Computed values

crystal	symmetry	method	result
SrZn2P2	No. 164	r²SCAN	one-dimensional rms displacement of Sr atoms at 0 K 0.041 Å; one-dimensional rms displacement of Zn atoms at 0 K 0.047 Å; one-dimensional rms displacement of P atoms at 0 K 0.049 Å
CaTe2O5	No. 14	r²SCAN	one-dimensional rms displacement of Ca atoms at 0 K 0.051 Å; one-dimensional rms displacement of Te atoms at 0 K 0.037 Å; one-dimensional rms displacement of O atoms at 0 K 0.064 Å
alpha-PbO2-type GeO2	-	r²SCAN	one-dimensional rms displacement of Ge atoms at 0 K 0.031 Å; one-dimensional rms displacement of O atoms at 0 K 0.048 Å
NaTa3O8	Ibam	r²SCAN	one-dimensional rms displacement of Na atoms at 0 K 0.073 Å; one-dimensional rms displacement of Ta atoms at 0 K 0.027 Å; one-dimensional rms displacement of O atoms at 0 K 0.054 Å
Li2ZnBr4	No. 62	r²SCAN	one-dimensional rms displacement of Li atoms at 0 K 0.117 Å; one-dimensional rms displacement of Zn atoms at 0 K 0.053 Å; one-dimensional rms displacement of Br atoms at 0 K 0.053 Å
HgIn	No. 166	r²SCAN	one-dimensional rms displacement of Hg atoms at 0 K 0.049 Å; one-dimensional rms displacement of In atoms at 0 K 0.056 Å
L-SbOF	-	r2SCAN+rVV10	one-dimensional rms displacement of Sb atoms at 0 K 0.038 Å; one-dimensional rms displacement of O atoms at 0 K 0.063 Å; one-dimensional rms displacement of F atoms at 0 K 0.075 Å
Co3Al3Si4	No. 229	r²SCAN	one-dimensional rms displacement of Co atoms at 0 K 0.036 Å; one-dimensional rms displacement of Al atoms at 0 K 0.054 Å; one-dimensional rms displacement of Si atoms at 0 K 0.048 Å
Sm3Au3Bi4	No. 220	r2SCAN+rVV10	one-dimensional rms displacement of Sm atoms at 0 K 0.037 Å; one-dimensional rms displacement of Au atoms at 0 K 0.035 Å; one-dimensional rms displacement of Bi atoms at 0 K 0.033 Å
La3Si2O8Cl	No. 15	r²SCAN	one-dimensional rms displacement of La atoms at 0 K 0.034 Å; one-dimensional rms displacement of Si atoms at 0 K 0.041 Å; one-dimensional rms displacement of O atoms at 0 K 0.058 Å; one-dimensional rms displacement of Cl atoms at 0 K 0.072 Å
Cs3(B12H12)I	No. 166	r²SCAN	one-dimensional rms displacement of Cs atoms at 0 K 0.058 Å; one-dimensional rms displacement of B atoms at 0 K 0.069 Å; one-dimensional rms displacement of H atoms at 0 K 0.141 Å; one-dimensional rms displacement of I atoms at 0 K 0.049 Å
LaNi2Si	No. 166	r²SCAN	one-dimensional rms displacement of La atoms at 0 K 0.039 Å; one-dimensional rms displacement of Ni atoms at 0 K 0.044 Å; one-dimensional rms displacement of Si atoms at 0 K 0.051 Å
SrMg2S3	No. 164	r²SCAN	one-dimensional rms displacement of Sr atoms at 0 K 0.041 Å; one-dimensional rms displacement of Mg atoms at 0 K 0.062 Å; one-dimensional rms displacement of S atoms at 0 K 0.052 Å
Mg2Al2S5	P-3m1	r2SCAN+rVV10	one-dimensional rms displacement of Mg atoms at 0 K 0.059 Å; one-dimensional rms displacement of Al atoms at 0 K 0.052 Å; one-dimensional rms displacement of S atoms at 0 K 0.052 Å
CaLaGaO4	No. 62	r²SCAN	one-dimensional rms displacement of Ca atoms at 0 K 0.046 Å; one-dimensional rms displacement of La atoms at 0 K 0.033 Å; one-dimensional rms displacement of Ga atoms at 0 K 0.038 Å; one-dimensional rms displacement of O atoms at 0 K 0.058 Å
CaO	P63/mmc	r²SCAN	one-dimensional rms displacement of Ca atoms at 0 K 0.046 Å; one-dimensional rms displacement of O atoms at 0 K 0.058 Å